PBEsol with a finer k-mesh on r²SCAN+rVV10 geometries predicts that a wurtzite Al₀.₇₅Y₀.₂₅N(0001) film sandwiched between Si-terminated CoSi₂(111) electrodes under short-circuit conditions (8 cation planes thick, ordered alloy with zigzag chains of the rarer cation, fluorite-type CoSi2 strained to fit the film, abrupt single-domain model) (remark: the same calculation in HSE06 missed its lab check; an electrode reconstructed) has a φBn at the interface where P points from the electrode into the film of 0.67 eV, a Schottky barrier for electrons ΦBn (P toward the contact) of 1.13 eV, a p-type SBH (polarization away from the interface) of 2.07 eV and a depth of the valence-band maximum below the electrode Fermi level (P toward the interface) of 1.60 eV.
PBEsol with a finer k-mesh on r²SCAN+rVV10 geometries gives a short-circuited Rh(001)/PbTiO₃(001)/Rh(001) capacitor with a tetragonal P4mm film (17 cation planes thick, ending in PbO, fcc Rh strained to fit the film, abrupt single-domain model) (remark: the same calculation in HSE06 missed its lab check) a φBn at the interface where P points from the electrode into the film of 0.84 eV, a Schottky barrier for electrons ΦBn (P toward the contact) of 0.64 eV, a p-type SBH (polarization away from the interface) of 0.86 eV and a depth of the valence-band maximum below the electrode Fermi level (P toward the interface) of 1.06 eV.
TASK on r²SCAN+rVV10 geometries gives a shorted capacitor of tetragonal (P4mm) PbTiO3 (001) between Pt(001) electrodes (17 cation planes thick, ending in TiO2, fcc Pt strained to fit the film, abrupt single-domain model, with Hf in place of all the outermost cations at its top interface, polarized away from the top interface) (remark: the same calculation in HSE06 missed its lab check) a φBn at the interface where P points from the electrode into the film of 0.78 eV, a Schottky barrier for electrons ΦBn (P toward the contact) of 0.69 eV, a p-type SBH (polarization away from the interface) of 1.77 eV and a depth of the valence-band maximum below the electrode Fermi level (P toward the interface) of 1.86 eV.
r²SCAN+rVV10 predicts that a (001)-oriented ferroelectric BaTiO₃ film (P4mm) sandwiched between short-circuited iridium-terminated IrAl(001) electrodes (17 cation planes thick, ending in TiO2, CsCl-type IrAl strained to fit the film, abrupt single-domain model) (remark: the same calculation in HSE06 missed its lab check; the electrode is strained by up to 6.2%; carriers spilled into the film in r2SCAN+rVV10, so barriers and fields reflect a pinned band edge, not the interface) has a φBn at the interface where P points from the electrode into the film of 0.27 eV, a Schottky barrier for electrons ΦBn (P toward the contact) of -0.26 eV, a p-type SBH (polarization away from the interface) of 1.95 eV and a depth of the valence-band maximum below the electrode Fermi level (P toward the interface) of 2.48 eV.
PBEsol on r²SCAN+rVV10 geometries gives an orthorhombic (Pca2_1) Hf₀.₅Zr₀.₅O₂(111) ferroelectric capacitor with Ru(0001) electrodes at zero bias (6 cation planes thick, ordered alloy, hcp Ru strained to fit the film, abrupt single-domain model, polarization counted from cubic fluorite, with 1/2 O added for each outermost cation at its top interface, polarized away from the top interface) (remark: the same calculation in HSE06 missed its lab check) a φBn at the interface where P points from the electrode into the film of 2.00 eV, a Schottky barrier for electrons ΦBn (P toward the contact) of 1.78 eV, a p-type SBH (polarization away from the interface) of 2.01 eV and a depth of the valence-band maximum below the electrode Fermi level (P toward the interface) of 2.23 eV.
PBEsol on r²SCAN+rVV10 geometries gives a shorted capacitor of polar (Pca21) Hf0.5Zr0.5O2 (001) between Ag(111) electrodes (8 cation planes thick, ordered alloy, fcc Ag strained to fit the film, abrupt single-domain model, polarization counted from cubic fluorite) (remark: the same calculation in HSE06 missed its lab check) a φBn at the interface where P points from the electrode into the film of 1.66 eV, a Schottky barrier for electrons ΦBn (P toward the contact) of 1.82 eV, a p-type SBH (polarization away from the interface) of 2.38 eV and a depth of the valence-band maximum below the electrode Fermi level (P toward the interface) of 2.23 eV.
RPBE on r²SCAN+rVV10 geometries gives an orthorhombic (Pca2_1) Hf₀.₅Zr₀.₅O₂(001) ferroelectric capacitor with W(110) electrodes at zero bias (8 cation planes thick, ordered alloy, bcc W strained to fit the film, abrupt single-domain model, polarization counted from cubic fluorite, with W in place of all the outermost cations and 1 O added for each outermost cation at its top interface, polarized away from the top interface) (remark: the same calculation in HSE06 missed its lab check; the film became distorted at an interface) a φBn at the interface where P points from the electrode into the film of 2.04 eV, a Schottky barrier for electrons ΦBn (P toward the contact) of 1.80 eV, a p-type SBH (polarization away from the interface) of 2.16 eV and a depth of the valence-band maximum below the electrode Fermi level (P toward the interface) of 2.39 eV.
PBEsol with a finer k-mesh on r²SCAN+rVV10 geometries gives a shorted MIM capacitor with a wurtzite Al₀.₆₇Sc₀.₃₃N(0001) dielectric and Pt(111) electrodes (8 cation planes thick, ordered alloy with zigzag chains of the rarer cation, fcc Pt strained to fit the film, single domain, with 1 N added for each outermost cation at its top interface, polarized away from the top interface) (remark: the same calculation in HSE06 missed its lab check; an interface reacted) a φBn at the interface where P points from the electrode into the film of 1.87 eV, a Schottky barrier for electrons ΦBn (P toward the contact) of 1.79 eV, a p-type SBH (polarization away from the interface) of 0.91 eV and a depth of the valence-band maximum below the electrode Fermi level (P toward the interface) of 1.00 eV.
PBEsol on r²SCAN+rVV10 geometries predicts that a shorted MIM capacitor with a wurtzite AlN(0001) dielectric and W(110) electrodes (8 cation planes thick, bcc W strained to fit the film, abrupt single-domain model) (remark: the same calculation in HSE06 missed its lab check) has a φBn at the interface where P points from the electrode into the film of 1.67 eV, a Schottky barrier for electrons ΦBn (P toward the contact) of 2.49 eV, a p-type SBH (polarization away from the interface) of 2.57 eV and a depth of the valence-band maximum below the electrode Fermi level (P toward the interface) of 1.76 eV.
PBEsol with a finer k-mesh on r²SCAN+rVV10 geometries gives the short-circuited WN/wz-Ga₀.₆₇Sc₀.₃₃N/WN heterostructure (N-terminated electrodes, all layers (0001)-oriented) (8 cation planes thick, ordered alloy with zigzag chains of the rarer cation, NiAs-type WN strained to fit the film, abrupt single-domain model) (remark: the same calculation in HSE06 missed its lab check; an electrode reconstructed) a φBn at the interface where P points from the electrode into the film of 2.57 eV, a Schottky barrier for electrons ΦBn (P toward the contact) of 2.13 eV, a p-type SBH (polarization away from the interface) of 0.44 eV and a depth of the valence-band maximum below the electrode Fermi level (P toward the interface) of 0.88 eV.
PBEsol with a finer k-mesh on r²SCAN+rVV10 geometries gives a short-circuited Pt(001)/KNbO₃(001)/Pt(001) capacitor with a tetragonal P4mm film (17 cation planes thick, ending in NbO2, fcc Pt strained to fit the film, abrupt single-domain model) (remark: the same calculation in HSE06 missed its lab check; sensitive to the k-mesh; carriers spilled into the film in r2SCAN+rVV10, so barriers and fields reflect a pinned band edge, not the interface) a φBn at the interface where P points from the electrode into the film of 0.06 eV, a Schottky barrier for electrons ΦBn (P toward the contact) of -0.36 eV, a p-type SBH (polarization away from the interface) of 1.49 eV and a depth of the valence-band maximum below the electrode Fermi level (P toward the interface) of 1.91 eV.
TASK on r²SCAN+rVV10 geometries predicts that the HfN/o-ZrO₂/HfN stack in short circuit ((001)-oriented Pca2_1 film, Hf-terminated (111) electrodes) (8 cation planes thick, rock-salt HfN strained to fit the film, abrupt single-domain model, polarization counted from cubic fluorite) (remark: the same calculation in HSE06 missed its lab check; a band edge is near the Fermi level in r2SCAN+rVV10, so carriers may spill into the film) has a φBn at the interface where P points from the electrode into the film of 1.06 eV, a Schottky barrier for electrons ΦBn (P toward the contact) of 0.06 eV, a p-type SBH (polarization away from the interface) of 4.07 eV and a depth of the valence-band maximum below the electrode Fermi level (P toward the interface) of 5.08 eV.